Computed values

At the RPBE//rev-vdW-DF2 level, Rh(C2H4) adsorbed on Rh(100) (remark: the same calculation in rev-vdW-DF2 missed its lab check) shows a formation energy E$_f$ with respect to solid rhodium and gaseous CH$_4$ and H$_2$ of 2.11 eV.